Computed values

r²SCAN+rVV10 predicts that triclinic Bi4KPtRh3Sr in P-1 has a net magnetic moment of 0.00 μB per atom. RPBE predicts that tetragonal tetrapalladium sulfide (Pd4S) in P-421c (remark: on (112)) has a potential of zero charge in RPBE of 0.18 V and a double layer's capacitance in RPBE of 14.3 μF/cm².